DFT results

formula	symmetry	system	theory	remark	result
2H-WSe2	P63/mmc	N on Se's site next to a vacancy of Se, 2H polytype, at the measured lattice, charge -1	r²SCAN	the ground state's spin is unsure	Bader charge of Se (one atom 5.3 Å from the defect's centre) -0.58 e
bare, unpassivated NiSi(010) (space group No. 62, Pnma setting, b shortest)	-	Se atom (bonded to 2 H, and to Ni of the surface) of intact adsorbed H2Se, coverage = 0.89/nm2	r²SCAN on r²SCAN+rVV10 geometries	the thin slab distorts; the surface is metastable, as it has a lower form; at best metastable, as a reacted form is lower	Bader charge of Se (ground state) 0.21 e; Bader charge of Se (with the core hole, counting its charge) 0.11 e; adsorbate's gain of Bader electrons with the core hole (which overstates the charge transfer) 0.70
AlN	F-43m	Se on N's site at the intrinsic stacking fault on (111), charge +1	r²SCAN (VASP)	-	Bader charge of Se (on the site nearest the fault plane) -1.6 e; shortest Se-Al distance (on the site nearest the fault plane) 2.270 Å; displacement of Se off its site (on the site nearest the fault plane) 0.03 Å; Bader charge of Se (far from the fault) -1.6 e; shortest Se-Al distance (far from the fault) 2.267 Å; displacement of Se off its site (far from the fault) 0.02 Å
cubic CSi	F-43m, no. 216	Se_Si at the (111) CTB, rotation twin, q = 0	r²SCAN	-	Bader charge of Se (on the site nearest the fault plane) 0.44 e; distance from Se to its nearest atom (on the site nearest the fault plane) 1.96 Å; Bader charge of Se (far from the fault) 0.46 e; distance from Se to its nearest atom (far from the fault) 1.953 Å; relaxation volume (far from the fault) 5.7 Å³
CdS	P63mc	Se on S's site at the I2 stacking fault on (0001), charge 0	r²SCAN	-	Bader charge of Se (on the site nearest the fault plane) -0.83 e; distance from Se to its nearest atom (on the site nearest the fault plane) 2.634 Å; Bader charge of Se (far from the fault) -0.84 e; distance from Se to its nearest atom (far from the fault) 2.633 Å; relaxation volume (far from the fault) 6.4 Å³
cubic AlP	F-43m, no. 216	Se_P at the ISF on the (111) plane, q = +1	r²SCAN (VASP)	-	Bader charge of Se (on the site nearest the fault plane) -1.6 e; shortest Se-Al distance (on the site nearest the fault plane) 2.520 Å; displacement of Se off its site (on the site nearest the fault plane) 0.00 Å; Bader charge of Se (far from the fault) -1.5 e; shortest Se-Al distance (far from the fault) 2.518 Å; displacement of Se off its site (far from the fault) 0.00 Å
SiO2(101) (α-cristobalite, single SiOH: 4.9 nm⁻²)	-	Se atom (in C6H17HfN2Se; bonded to H and Hf; accepting an H bond from O) of the adsorbed product of the step O-Hf(NEtMe)3* + H2Se → O-Hf(NEtMe)2(SeH)* + HNEtMe (earlier: Hf(NEtMe)4 binds at O-H and loses NEtMe as HNEtMe), coverage = 0.61/nm2	r²SCAN on r²SCAN+rVV10 geometries	the product may have lower forms	Bader charge of Se (ground state) -0.49 e; Bader charge of Se (with the core hole, counting its charge) -0.13 e; adsorbate's gain of Bader electrons with the core hole (which overstates the charge transfer) 0.14
cubic AsIn	F-43m, no. 216	substitutional Se on the As sublattice at an anti-phase boundary on (110), after a lateral shift from the ideal structure, charge state +1	r²SCAN	-	Bader charge of Se (on the site nearest the fault plane) -0.67 e; distance from Se to its nearest atom (on the site nearest the fault plane) 2.476 Å; Bader charge of Se (far from the fault) -0.88 e; distance from Se to its nearest atom (far from the fault) 2.752 Å
bare Ru(0001)	-	Se atom (bonded to 2 H, and to Ru of the surface) of intact adsorbed H2Se, coverage 0.99 per nm²	r²SCAN on r²SCAN+rVV10 geometries	at best metastable, as a reacted form is lower	Bader charge of Se (ground state) 0.25 e; Bader charge of Se (with the core hole, counting its charge) 0.13 e; adsorbate's gain of Bader electrons with the core hole (which overstates the charge transfer) 0.74
hexagonal Re	P63/mmc, no. 194	substitutional Se solute on the Re site at the (0001) deformation fault (I2)	r²SCAN	-	Bader charge of Se (on the site nearest the fault plane) -0.52 e; distance from Se to its nearest atom (on the site nearest the fault plane) 2.748 Å; Bader charge of Se (far from the fault) -0.55 e; distance from Se to its nearest atom (far from the fault) 2.784 Å; relaxation volume (far from the fault) 1.7 Å³
cubic GaSb	F-43m, no. 216	Se_Sb at the (111) CTB, rotation twin, q = +1	r²SCAN	-	Bader charge of Se (on the site nearest the fault plane) -0.80 e; distance from Se to its nearest atom (on the site nearest the fault plane) 2.634 Å; Bader charge of Se (far from the fault) -0.79 e; distance from Se to its nearest atom (far from the fault) 2.635 Å
clean (0001)-oriented α-Al2O3 surface	-	Se atom (in HSe; bonded to H, and to Al of the surface) of reacted H2Se (split into HSe (on Al) and H (on O)), coverage = 0.73/nm2	r²SCAN on r²SCAN+rVV10 geometries	other products may be lower	Bader charge of Se (ground state) -0.68 e; Bader charge of Se (with the core hole, counting its charge) -0.19 e; adsorbate's gain of Bader electrons with the core hole (which overstates the charge transfer) 0.16